Computed values

r²SCAN predicts that Cu₂Ni₂Co (P4/nmm) has a cell volume per atom of 10.9 Å3/atom.